DFT results

W in Im-3m, #229, sheared along [-1-11] on (112), cell otherwise free to relax by DFT-r2SCAN -> length of the most stretched W–W bond at 17.5% shear strain 3.460 angstrom, length of the most stretched W–W bond at 19.2% shear strain 3.492 angstrom, length of the most stretched W–W bond at 21% shear strain 3.525 angstrom